DFT results

DFT (PBE) gives karrooite (MgTi2O5) (space group Cmcm) (+2% biaxial strain in the (100) plane, other dimensions held) (remark: doubtful) an electron band mass of 1.88 m_e.
PBEsol+D3(BJ) gives monoclinic Cd6S3Se2Te (space group Cm) an electron band mass of 0.08 m_e.